r²SCAN+rVV10 run on orthorhombic NaPb2Se3 in Immm, No. 71 finished: magnetic moment per atom = 0.0 μB per atom
r2SCAN run on cubic AlPt7 in Fm-3m, No. 225 finished: crystal density = 19.20 g/cm3, E_hull (compound itself excluded from the hull) = 27 meV per atom, E_coh = 5.77 eV per atom, electronic density of states at the Fermi level N(E_F) = 1.16 per eV per atom
G0W0 with spin-orbit coupling run on Ca8Nb7SbO24(O2)4 in P1 finished: computed band gap = 5.4 eV
r²SCAN+rVV10 run on CuAlTe2 in I-42d, (110) surface finished: E_vac − E_VBM = 5.2 eV
HSE06 run on rhombohedral AlS in R-3m, No. 166 finished: computed band gap = 2.1 eV
r2SCAN run on CaF2 in Pnma, (001) surface finished: γ_surf = 0.7 J m⁻² [lab value: CaF2 (phase not stated): surface energy = 0.45 J/m² (78 K)]
r2SCAN run on cubic Cu4MgY in F-43m, No. 216 finished: G-modulus = 49 GPa, E-modulus = 127 GPa
B3LYP run on tetragonal As8In4LuO32Y3 in I-42m, No. 121 finished: computed band-gap energy (incl. SOC) = 4.52 eV, crystal density = 5.40 g/cm3, E_hull (compound itself excluded from the hull) = 40 meV per atom